Computed values

Ga$_{2}$HgS$_{2}$Se$_{2}$ in #1 by rSCAN => orientationally averaged effective hole mass (harmonic average) 0.397 m_0